Computed values

## oxygen interstitial in low-density a-InGaZnO$_{4}$ with a density of 5.24 g cm⁻³, peroxide-type site, coordination in charge state 0: O_a (Ga 1.93 Å, In 2.28 Å), O_b (Zn 1.96 Å, In 2.22 Å)
HISS results
remark: a learned potential made the glass; not checked against measurements, and a related check on crystals missed; a single hole may be bound too weakly; one site in one model; a lower form of another sort isn't counted
acceptor level (0/-) below E$_{c}$: 0.98 eV
double acceptor level (-/2-) below E$_{c}$: 1.54 eV
acceptor level (0/-) above E$_{v}$: 2.31 eV
double acceptor level (-/2-) above E$_{v}$: 1.74 eV

## ordered Hf$_{0.5}$Zr$_{0.5}$O$_{2}$ [No. 7], Hf-site Pt, total spin moment of 0 μB in the -2 charge state and 1 μB in the -3 charge state, with a metastable structure in the -2 charge state
HSE06 + one-dimensional multiphonon theory results
remark: it has rearranged away from the named sites; one charge is never the lowest (negative U); other routes probably dominate; such values missed their lab check badly, and real capture can be far faster
electron trapping cross-section at room temperature, direct multiphonon mechanism, trap charge -2 before capture: 1.3e-19 cm²
electron trapping cross-section at 150 K, direct multiphonon mechanism, trap charge -2 before capture: 1.3e-20 cm²
electron trapping cross-section at 450 K, direct multiphonon mechanism, trap charge -2 before capture: 3.6e-19 cm²
C$_{n}$ (300 K, direct multiphonon capture, defect charge q = -2 before capture): 1.2e-12 cm³/s
apparent activation energy for thermally activated electron capture, from σ$_{n}$(T) near 300 K, capture at charge -2: 0.07 eV

## isolated system of one neutral zinc atom and one neutral cadmium atom, lowest state found, referenced to the free atoms
scalar-relativistic Hartree-Fock results
remark: not checked against measurements
E$_{int}$ at R = 0.35 Å: 6013.3 eV
E$_{int}$ at R = 0.4 Å: 4196.1 eV
E$_{int}$ at R = 0.45 Å: 3031.7 eV
E$_{int}$ at R = 0.5 Å: 2165.3 eV
E$_{int}$ at R = 0.6 Å: 1146.5 eV
E$_{int}$ at R = 0.7 Å: 662.0 eV

## NiAl bicrystal (CsCl structure type) with Al atoms replaced by P at its Σ9 (221)[1-10] symmetric tilt boundary, solute coverage 1.35 atoms/nm²
r²SCAN + Landauer transport results
remark: this method missed its lab check on pure metals' clean boundaries; a lower structure may exist; may not be converged
solute contribution to the specific grain boundary resistance: -0.060 fΩ m²
specific resistance (resistance × area): 1.05 fΩ m²
average probability of electron reflection: 52.7 %
Landauer conductance per unit area: 0.5014 ×10¹⁵ S/m²

## gas-phase reaction MoOCl4 + Si(OH)2(OSiH3)2 → MoO(OSi(OH)(OSiH3)2)Cl3 + HCl, second reactant: a molecular model of a geminal silanol; surface modeled: silica
PW6B95-D3(BJ)//ωB97X-D3(BJ) results
remark: not checked against measurements
enthalpy of activation at 298 K (singlet pathway, from separated reactants): -0.7 kJ/mol

## tBuSH adsorbed on α-cristobalite SiO2(101) with 4.9 single silanols per nm², coverage 0.61 per nm², intact
HSE06-D3//r²SCAN+rVV10 results
remark: the same calculation in r2SCAN+rVV10 missed its lab check
energy of adsorption, negative when adsorption is favorable: -0.69 eV

## CoH(PF$_{3}$)$_{2}$(ads) → Co(PF$_{3}$)$_{2}$(ads) + H(ads) on the Co(0001) surface
harmonic transition-state theory on optB88-vdW//rev-vdW-DF2 results
remark: the same calculation in rev-vdW-DF2 missed its lab check on barriers
log10(k$_{f}$/s⁻¹) at 200 °C: 9.3
log10(k$_{f}$/s⁻¹) at 300 °C: 10.0
log10(k$_{f}$/s⁻¹) at 400 °C: 10.5

## wurtzite AlN co-doped with Mg (16.7% of cation sites) and Ti (16.7% of cation sites), (0001) film, biaxial strain ε = +2%, one quasi-random cation arrangement in an Al$_{32}$Mg$_{8}$Ti$_{8}$N$_{48}$ cell
DFT-PBEsol results
remark: not checked against measurements
basal-plane static dielectric constant at fixed strain: 10.31
static dielectric constant along c at fixed strain: 14.00

## uncovered (110) face of molybdenum, Cl atom (in Cl3Hf; bonded to Hf) of the adsorbed product of the step HfCl4 → HfCl3* + Cl*, areal coverage of 0.89 per square nanometer
r²SCAN on r²SCAN+rVV10 geometries results
remark: the product may have lower forms
ground-state q$_{Bader}$(Cl): -0.64 e

## O transfer to the surface (MoO$_{2}$Cl$_{2}$* → MoOCl$_{2}$* + O*) on the Si-terminated (112) slab of tetragonal MoSi$_{2}$ with a preadsorbed H layer of 7.3 atoms nm⁻², slab area 1.24 × 10⁻¹⁴ cm² per cell
rev-vdW-DF2 results
remark: this method missed its lab check on clean surfaces' barriers; the surface itself rearranges; the layer rearranges into a higher form than its reference, and a lower one may exist; the clean surface was searched harder than the layer
difference in gas-referenced transition-state energy between the covered and clean surfaces (covered − clean): 0.34 eV

## wurtzite GaN [No. 186], Ga-site Li, charge -1, spin 1/2, about C3v symmetry, nucleus: Ga with 4 N at 1.94 to 1.95 Å, 4.37 Å from the atom with the most spin, mean of 6 alike
DD-PBE0 on HSE06 geometries results
⁶⁹Ga quadrupolar coupling constant C$_{Q}$: 2.19 MHz
spin density integrated over the atom's Voronoi cell: 0.001 electrons

## LuPdSn intermetallic [No. 189], geometry optimized at the r²SCAN level
HSE06 + Boltzmann transport with a constant mean free path results
remark: not checked against measurements
three-axis average of the transverse orbital MR at a field-mean free path product of 100 T nm: 1.3 %
three-axis average of the transverse orbital MR at a field-mean free path product of 1000 T nm: 35 %
longitudinal orbital MR ratio [ρ(B) − ρ(0)]/ρ(0) at Bℓ = 100 T nm, three-axis mean: 0.65 %
longitudinal orbital MR ratio [ρ(B) − ρ(0)]/ρ(0) at Bℓ = 1000 T nm, three-axis mean: 15 %